Computed values

formula & symmetry & method & average volume per atom [Å3/atom] \\
\hline
Ca$_{2}$PdZn$_{5}$ & Cmcm & r²SCAN & 19.3 \\
C$_{8}$H$_{12}$CuN$_{6}$O$_{6}$S$_{2}$ & P2$_{1}$/c & r²SCAN+rVV10 & 10.5 \\
Cs$_{3}$La$_{3}$HfS$_{8}$ & R$\bar{3}$m & r²SCAN+rVV10 & 32.6 \\
Mo$_{4}$Fe$_{3}$ & P6/mmm & r²SCAN & 13.8 \\
BaPdAgSn$_{2}$ & P4/nmm & r²SCAN & 25.5 \\
Nd2MgPtO6 & P21/c & r²SCAN & 12.2 \\
CuIn$_{6}$Sb$_{2}$ & P$\bar{6}$2m & r²SCAN+rVV10 & 25.1 \\
La$_{2}$Zn$_{3}$Al & Fmmm & r²SCAN & 23.6 \\